When a sheet of Al2Ga2TeSeS2 is calculated with DFT-LDA (remark: doubtful), the electron affinity is 4.28 eV.